Simulation summary

[anisotropic Eliashberg theory in r²SCAN] ZnNi3La2Si4 in P-4m2: anisotropic Eliashberg Tc (r2SCAN, with any spin-orbit correction) = 0.1 K
[anisotropic Eliashberg theory in r²SCAN] alpha-ZrSi: anisotropic Eliashberg Tc (r2SCAN, with any spin-orbit correction) = 0.0 K
[anisotropic Eliashberg theory in r²SCAN] Ga2LaCa in Amm2: anisotropic Eliashberg Tc (r2SCAN, with any spin-orbit correction) = 1.0 K
[anisotropic Eliashberg theory in r²SCAN] SrAgIn4 in Cmcm: anisotropic Eliashberg Tc (r2SCAN, with any spin-orbit correction) = 0.7 K
[anisotropic Eliashberg theory in r²SCAN] Ru7Mo in P-6m2: anisotropic Eliashberg Tc (r2SCAN, with any spin-orbit correction) = 3.1 K
[anisotropic Eliashberg theory in r²SCAN] ZnPd5S in P4/mmm: anisotropic Eliashberg Tc (r2SCAN, with any spin-orbit correction) = 0.0 K
[anisotropic Eliashberg theory in r²SCAN] ZnSr2GeSi2 in Pmm2, spin-orbit: if heavy: anisotropic Eliashberg Tc (r2SCAN, with any spin-orbit correction) = 1.9 K
[anisotropic Eliashberg theory in r²SCAN] rock-salt YS in Fm-3m: anisotropic Eliashberg Tc (r2SCAN, with any spin-orbit correction) = 4.9 K